## m-zirconia, chlorine–fluorine defect pair (Cl_{O}–Fᵢ), charge -1, spin 1/2, on the O site with 3 Zr at a mean 2.09 Å, about C1 symmetry, nucleus: Zr with 7 O at 2.05 to 2.28 Å, 5.63 Å from the atom with the most spin
r2SCAN on HSE06 geometries results
remark: hardly checked against measurements for such a metal; the orbital term is left out, and may be large; the isotropic part lacks core polarization; in a test radical the isotropic part was over 25% off the all-electron value
b(⁹¹Zr) (axial hf coupling, A∥ = a + 2b): 0.25 MHz

## HZO (Pc), aluminum–titanium defect pair (AlZr–TiHf), polar orthorhombic phase, Hf and Zr in alternate (001) planes, charge 0, spin 1/2, about C1 symmetry, nucleus: Zr with 7 O at 2.03 to 2.30 Å, 3.69 Å from the atom with the most spin
DD-PBE0 on HSE06 geometries results
remark: a lower, rearranged state exists; the isotropic part lacks core polarization
b(⁹¹Zr) (axial hf coupling, A∥ = a + 2b): 0.14 MHz